First-principles data

## silver gold sulfide AgAuS [P21/m]
r2SCAN+rVV10 results
enthalpy of formation: -0.05 eV per atom

## CuPSe [Cmc21]
r2SCAN results
enthalpy of formation: -0.17 eV per atom